First-principles data

We ran PET-MAD-S 1.6+D3(BJ) (machine-learned potential) on Cd4Hg2S5Te [P3m1] and found that its B$_0$ is 56 GPa.